DFT results

HfTaC2 (10-10) surface (space group R-3m), 5.6 Å film | DFT (PBE) | avg. NN distance r_NN 2.078 Å | height difference between the highest and lowest nuclei in the film 4.442 Å | shortest interatomic distance d_min 1.985 Å
BiSbSeTe2 (space group P2/m), 2D form, 2 layers | r2SCAN+D3(BJ) | avg. NN distance r_NN 2.997 Å | thickness excluding van der Waals radii 17.41 Å | mean interlayer spacing ⟨d⟩ 10.24 Å
YNi2P2 (space group I4/mmm), (100) surface, 5.7 Å film | DFT (PBEsol) | avg. NN distance r_NN 2.329 Å | height difference between the highest and lowest nuclei in the film 4.038 Å | shortest interatomic distance d_min 2.172 Å
MnCrGe2 (space group Fm-3m), (110) surface, 8.2 Å film | DFT (LDA) | avg. NN distance r_NN 2.489 Å | height difference between the highest and lowest nuclei in the film 6.530 Å | shortest interatomic distance d_min 2.456 Å